Computed values

## wurtzite CaO with 2 Zn on Ca sites in a 16-formula-unit supercell, a single unstressed quasi-random cell
HSE06 on r²SCAN+rVV10 geometries results
remark: not checked against measurements; the wurtzite cell's phonons weren't tested
energy above the rock-salt phase: 104.7 meV per formula unit